Computed values

1. La4AlInO [I4mm]: vdW-DF-cx density of states within about 0.4 eV of the Fermi level 0.985 states/eV per atom